Formula  Space group  System  Functional  Remark  Thin-film resistivity at 295 K (5 nm thick) [μΩ cm]  Thin-film resistivity at 295 K (10 nm thick) [μΩ cm]  Thin-film resistivity at 295 K (20 nm thick) [μΩ cm]  Thin-film resistivity at 295 K (50 nm thick) [μΩ cm]
LiPtGa$_{2}$  Fm$\bar{3}$m  monocrystalline, zero surface specularity, mean over crystallographic orientations  PBEsol + a Boltzmann size-effect model  not checked against measurements; its bulk resistivity comes from a calculation that missed its lab check  20.0  15.0  12.3  10.6